crystal	case	theory	remark	result
GaAs(001)/Ti3SiC2 interface	-	r2SCAN with HSE06 band edges	this method failed a lab check: a barrier's change between two contacts on one III–V crystal; this method failed a lab check: a barrier's change between two nitrides or other such compounds on Si or Ge	Schottky barrier to the conduction band 0.38 eV; Schottky barrier to the valence band 0.84 eV
ZnS(110)/YGe interface	-	r2SCAN with HSE06 band edges	this method failed its lab check	Schottky barrier to the conduction band 0.94 eV; Schottky barrier to the valence band 2.42 eV
ZnO(000-1)/Zr5Ge3 interface	-	r2SCAN with HSE06 band edges	this method failed its lab check	Schottky barrier to the conduction band 0.09 eV; Schottky barrier to the valence band 2.41 eV
F as an interstitial at the interface of PtSi(110) on Si(111)	1.3×10¹⁴ per cm²	HSE	another sort of site lies lower; a nearly equal site gives another shift; an idealized interface; the same calculation in r2SCAN failed its lab check	Schottky barrier height for electrons 0.59 eV; valence-band Schottky barrier 0.56 eV